Task: estimate the transition-state theory on optB88-vdW//r2SCAN+rVV10 result for the reaction [C4H9O3P]H* + RuCp2 → [C4H9O3P]Ru(C5H5)* + CpH (RuCp2 = bis(cyclopentadienyl)ruthenium) at a full inhibitor layer of butylphosphonic acid (bound by BuPO3H2 + OH* → PC4H10O3* + H2O; 3.4 per nm²), less one molecule per cell, on amorphous SiO2 surface bearing 4.1 OH groups per nm² (1.45 nm² cell, gas at 10 Pa) (remark: not checked against measurements; one patch of a glass that a learned potential made; the slab has a lower form; with estimated vibrations).
Answer: log10 of the net rate per site in s⁻¹ at 150 °C, for this reaction in the absence of competing ones -11.8, log10 of the net rate per site in s⁻¹ at 250 °C, for this reaction in the absence of competing ones -8.6 and log10 of the net rate per site in s⁻¹ at 350 °C, for this reaction in the absence of competing ones -7.1